Calculated properties

non-crystalline In-Ga oxide of metal composition In:Ga = 1:5, O atom (bonded to 3 Ga; 3.16 Å from the defect) (the lower in coupling of 2 such) at interstitial H (charge -1; as a hydroxyl; nearest metals Ga at 2.3 Å, Ga at 2.8 Å, Ga at 2.8 Å, Ga at 2.8 Å and Ga at 3.2 Å)
functional: LAK on r2SCAN geometries
remark: such values missed their lab check; a learned potential made the glass; the structure isn't a minimum in HSE06; metals trap two of the electrons, and in HSE06 such forms are almost never as stable as charge +1
electric quadrupole coupling constant C_Q of the O-17 nucleus: 4.87 MHz

amorphous In-Ga oxide (In:Ga = 1:2), O atom (bonded to 1 In and 3 Ga; to 2 In and 2 Ga without the defect; 3.95 Å from the defect) at an O vacancy (charge +2; the missing O was bonded to 2 In and 1 Ga; nearest metals In at 1.6 Å, Ga at 2.6 Å, In at 2.6 Å, Ga at 3.1 Å and Ga at 3.6 Å)
functional: r2SCAN meta-GGA
remark: such values missed their lab check; a learned potential made the glass; includes a lasting rearrangement of the glass; the sign means little, as η is near 1
electric quadrupole coupling constant C_Q of the O-17 nucleus: -2.48 MHz
EFG asymmetry parameter η: 0.99

amorphous In-Ga-Zn oxide (In:Ga:Zn = 2:3:1), O atom (bonded to 2 In and 2 Ga; 2.44 Å from the defect) at an O vacancy holding one H (charge +1; as H on metal; the missing O was bonded to 2 In and 2 Ga; nearest metals Ga at 1.9 Å, Ga at 2.4 Å, In at 2.4 Å, In at 2.8 Å and In at 3.4 Å)
functional: LAK on r2SCAN geometries
remark: such values missed their lab check; a learned potential made the glass
electric quadrupole coupling constant C_Q of the O-17 nucleus: 3.11 MHz

amorphous InGaZnO4 with a low mass density of 4.75 g cm⁻³, O atom (bonded to 2 In and 1 Zn; 2.22 Å from the defect) at interstitial H (charge -1; as a hydroxyl; nearest metals In at 2.5 Å, Zn at 2.7 Å, Zn at 2.7 Å, In at 3.6 Å and Ga at 3.6 Å)
functional: r2SCAN meta-GGA
remark: such values missed their lab check; a learned potential made the glass; metals trap two of the electrons, and in HSE06 such forms are almost never as stable as charge +1
electric quadrupole coupling constant C_Q of the O-17 nucleus: 5.17 MHz
EFG asymmetry parameter η: 0.12

non-crystalline In-Ga oxide of metal composition In:Ga = 2:1, O atom (bonded to 4 In; 3.55 Å from the defect) at an O vacancy (charge +2; the missing O was bonded to 2 In and 1 Ga; nearest metals Ga at 1.9 Å, In at 2.5 Å, In at 2.8 Å, In at 3.2 Å and In at 3.6 Å)
functional: r2SCAN meta-GGA
remark: such values missed their lab check; a learned potential made the glass; includes a lasting rearrangement of the glass
electric quadrupole coupling constant C_Q of the O-17 nucleus: -2.00 MHz
EFG asymmetry parameter η: 0.73

non-crystalline In-Zn oxide of metal composition In:Zn = 5:1, O atom (bonded to 3 In and 1 Zn; 3.87 Å from the defect) at an O vacancy (charge +2; the missing O was bonded to 2 In and 1 Zn; nearest metals Zn at 2.1 Å, In at 2.5 Å, In at 2.5 Å, Zn at 2.6 Å and In at 3.4 Å)
functional: LAK on r2SCAN geometries
remark: such values missed their lab check; a learned potential made the glass
electric quadrupole coupling constant C_Q of the O-17 nucleus: 3.40 MHz

non-crystalline Ga-Zn oxide of metal composition Ga:Zn = 5:1, O atom (bonded to 3 Ga at 1.81 to 1.88 Å) (the lower in coupling of 2 such), melt-quench model no. 5, without defects
functional: r2SCAN meta-GGA
remark: such values missed their lab check; a learned potential made the glass
electric quadrupole coupling constant C_Q of the O-17 nucleus: 4.80 MHz
EFG asymmetry parameter η: 0.57

non-crystalline Ga-Zn oxide of metal composition Ga:Zn = 2:1, O atom (bonded to 3 Ga; 2.25 Å from the defect) at an O vacancy (charge +2; the missing O was bonded to 2 Ga and 1 Zn; nearest metals Ga at 2.3 Å, Ga at 2.5 Å, Ga at 2.6 Å, Zn at 3.1 Å and Ga at 3.4 Å)
functional: LAK on r2SCAN geometries
remark: such values missed their lab check; a learned potential made the glass
electric quadrupole coupling constant C_Q of the O-17 nucleus: 6.33 MHz

non-crystalline In–Ga–Zn oxide with [In]:[Ga]:[Zn] = 3:1:1, O atom (bonded to 1 In and 2 Ga; 2.30 Å from the defect) at interstitial H (charge -1; as a hydroxyl; nearest metals Ga at 2.4 Å, In at 2.5 Å, In at 2.6 Å, Ga at 2.9 Å and In at 3.1 Å)
functional: r2SCAN meta-GGA
remark: such values missed their lab check; a learned potential made the glass; it may ionize in a larger cell; metals trap two of the electrons, and in HSE06 such forms are almost never as stable as charge +1; includes a lasting rearrangement of the glass
electric quadrupole coupling constant C_Q of the O-17 nucleus: 6.24 MHz
EFG asymmetry parameter η: 0.52

amorphous In-Zn oxide (In:Zn = 1:5), O atom (bonded to 2 In and 2 Zn; to 2 In and 1 Zn without the defect; 3.79 Å from the defect) at an O vacancy with one H 4.0 Å away (charge -1; as H on metal; the missing O was bonded to 4 Zn; the metals nearest to the vacant site are In at 1.9 Å, Zn at 2.0 Å, Zn at 2.0 Å, Zn at 2.0 Å and In at 3.2 Å)
functional: r2SCAN meta-GGA
remark: such values missed their lab check; a learned potential made the glass; it may ionize in a larger cell; metals trap two of the electrons, and in HSE06 such forms are almost never as stable as charge +1; the sign means little, as η is near 1
electric quadrupole coupling constant C_Q of the O-17 nucleus: 2.49 MHz
EFG asymmetry parameter η: 0.92

non-crystalline In-Ga oxide of metal composition In:Ga = 3:1, O atom (bonded to 3 In; to 3 In and 1 Ga without the defect; 2.92 Å from the defect) at interstitial H (charge -1; as H on metal; nearest metals In at 1.8 Å, Ga at 2.1 Å, In at 2.7 Å, In at 2.9 Å and In at 3.3 Å)
functional: LAK on r2SCAN geometries
remark: such values missed their lab check; a learned potential made the glass; usually not the lowest form at this charge
electric quadrupole coupling constant C_Q of the O-17 nucleus: -2.92 MHz

amorphous In-Ga-Zn oxide (In:Ga:Zn = 1:4:1), O atom (bonded to 3 Ga at 1.85 to 1.98 Å), defect-free, quenched sample 3
functional: r2SCAN meta-GGA
remark: such values missed their lab check; a learned potential made the glass
electric quadrupole coupling constant C_Q of the O-17 nucleus: 4.95 MHz
EFG asymmetry parameter η: 0.14

non-crystalline In–Ga–Zn oxide with [In]:[Ga]:[Zn] = 2:1:2, O atom (bonded to 1 In and 2 Zn; 3.79 Å from the defect) at an O vacancy with one H 3.5 Å away (charge -1; as H on metal; the missing O was bonded to 1 In, 1 Ga and 1 Zn; the metals nearest to the vacant site are Zn at 1.7 Å, In at 1.9 Å, In at 2.4 Å, Zn at 3.3 Å and In at 3.4 Å)
functional: r2SCAN meta-GGA
remark: such values missed their lab check; a learned potential made the glass; it may ionize in a larger cell; metals trap two of the electrons, and in HSE06 such forms are almost never as stable as charge +1
electric quadrupole coupling constant C_Q of the O-17 nucleus: 6.02 MHz
EFG asymmetry parameter η: 0.34

non-crystalline In–Ga–Zn oxide with [In]:[Ga]:[Zn] = 4:1:1, O atom (bonded to 2 In and 1 Zn; 3.73 Å from the defect) at an O vacancy holding two H (charge +2; as one H on metal and a hydroxyl; the missing O was bonded to 4 In; nearest metals In at 2.1 Å, In at 2.3 Å, In at 2.5 Å, In at 2.6 Å and Ga at 3.3 Å)
functional: HSE06 on r2SCAN geometries
remark: such values missed their lab check; a learned potential made the glass
electric quadrupole coupling constant C_Q of the O-17 nucleus: 5.19 MHz

non-crystalline Ga-Zn oxide of metal composition Ga:Zn = 1:5, O atom (bonded to 1 Ga and 2 Zn; 3.26 Å from the defect) at an O vacancy with one H 2.5 Å away (charge -1; as H on metal; the missing O was bonded to 1 Ga and 3 Zn; the metals nearest to the vacant site are Ga at 1.6 Å, Zn at 1.6 Å, Zn at 1.7 Å, Zn at 2.5 Å and Ga at 3.2 Å)
functional: r2SCAN meta-GGA
remark: such values missed their lab check; a learned potential made the glass; metals trap two of the electrons, and in HSE06 such forms are almost never as stable as charge +1
electric quadrupole coupling constant C_Q of the O-17 nucleus: 4.65 MHz
EFG asymmetry parameter η: 0.57

non-crystalline In–Ga–Zn oxide with [In]:[Ga]:[Zn] = 2:1:3, O atom (bonded to 2 In and 2 Zn; 3.86 Å from the defect) at two interstitial H from a split H2 (charge 0; as one H on metal and a hydroxyl; the metals nearest to either H are Zn at 1.7 Å, Zn at 1.8 Å, Zn at 2.2 Å, In at 2.6 Å and In at 2.8 Å)
functional: r2SCAN meta-GGA
remark: such values missed their lab check; a learned potential made the glass
electric quadrupole coupling constant C_Q of the O-17 nucleus: -2.12 MHz
EFG asymmetry parameter η: 0.79

non-crystalline Ga-Zn oxide of metal composition Ga:Zn = 1:2, O atom (bonded to 2 Ga and 1 Zn; 3.73 Å from the defect) at an O vacancy holding two H (charge 0; as two H on metals; the missing O was bonded to 4 Zn; nearest metals Zn at 1.6 Å, Zn at 1.8 Å, Zn at 2.3 Å, Zn at 2.6 Å and Zn at 3.4 Å)
functional: HSE06 on r2SCAN geometries
remark: such values missed their lab check; a learned potential made the glass
electric quadrupole coupling constant C_Q of the O-17 nucleus: 4.98 MHz

non-crystalline In–Ga–Zn oxide with [In]:[Ga]:[Zn] = 1:2:1, O atom (bonded to 2 Ga and 1 Zn; 3.81 Å from the defect) at an O vacancy (charge +2; the missing O was bonded to 1 In, 2 Ga and 1 Zn; nearest metals In at 2.2 Å, Ga at 2.3 Å, Ga at 2.3 Å, Zn at 2.4 Å and Ga at 3.2 Å)
functional: HSE06 on r2SCAN geometries
remark: such values missed their lab check; a learned potential made the glass; includes a lasting rearrangement of the glass
electric quadrupole coupling constant C_Q of the O-17 nucleus: 5.90 MHz

amorphous Ga-Zn oxide (Ga:Zn = 1:1), O atom (bonded to 2 Ga and 2 Zn; 3.12 Å from the defect) at an O vacancy holding two H (charge 0; as two H on metals; the missing O was bonded to 1 Ga and 2 Zn; nearest metals Ga at 1.8 Å, Zn at 2.0 Å, Zn at 2.1 Å, Zn at 2.8 Å and Zn at 3.7 Å)
functional: HSE06 on r2SCAN geometries
remark: such values missed their lab check; a learned potential made the glass
electric quadrupole coupling constant C_Q of the O-17 nucleus: -2.52 MHz

non-crystalline In-Zn oxide of metal composition In:Zn = 2:1, O atom (bonded to 3 In and 1 Zn; 2.80 Å from the defect) at an O vacancy (charge +2; the missing O was bonded to 3 In; nearest metals In at 2.0 Å, In at 2.5 Å, In at 3.4 Å, In at 3.5 Å and In at 3.7 Å)
functional: LAK on r2SCAN geometries
remark: such values missed their lab check; a learned potential made the glass
electric quadrupole coupling constant C_Q of the O-17 nucleus: 2.28 MHz

non-crystalline In-Ga oxide of metal composition In:Ga = 1:1, O atom (bonded to 2 In and 2 Ga; 2.97 Å from the defect) at interstitial H (charge +1; as a hydroxyl; nearest metals Ga at 2.4 Å, Ga at 2.5 Å, In at 2.6 Å, In at 2.6 Å and In at 2.7 Å)
functional: r2SCAN meta-GGA
remark: such values missed their lab check; a learned potential made the glass
electric quadrupole coupling constant C_Q of the O-17 nucleus: -2.41 MHz
EFG asymmetry parameter η: 0.63

non-crystalline In-Zn oxide of metal composition In:Zn = 1:2, O atom (bonded to 1 In and 3 Zn; 3.04 Å from the defect) at an O vacancy (charge +2; the missing O was bonded to 1 In and 3 Zn; nearest metals Zn at 2.5 Å, In at 2.8 Å, Zn at 2.9 Å, Zn at 3.0 Å and Zn at 3.1 Å)
functional: HSE06 on r2SCAN geometries
remark: such values missed their lab check; a learned potential made the glass
electric quadrupole coupling constant C_Q of the O-17 nucleus: 2.03 MHz

Ga2O3 with an amorphous structure, O atom (bonded to 3 Ga; 3.34 Å from the defect) at interstitial H (charge -1; as a hydroxyl; nearest metals Ga at 2.5 Å, Ga at 2.5 Å, Ga at 2.8 Å, Ga at 2.9 Å and Ga at 3.1 Å)
functional: r2SCAN meta-GGA
remark: such values missed their lab check; a learned potential made the glass; metals trap two of the electrons
electric quadrupole coupling constant C_Q of the O-17 nucleus: 5.55 MHz
EFG asymmetry parameter η: 0.22